DFT results

Formula & Symmetry & Case & Theory & r$_{min}$(Ce–P), charge state q = +1 [Å] & Ce dopant offset from the lattice site at q = +1 [Å] & r$_{min}$(Ce–P), charge state q = 0 [Å] & Ce dopant offset from the lattice site at q = 0 [Å] \\
\hline
ordered In$_{0.5}$Al$_{0.5}$P & P$\bar{4}$m2, #115 & Ce$_{In}$ defect & DFT-r2SCAN & 2.66 & 0.42 & 2.74 & 0.08 \\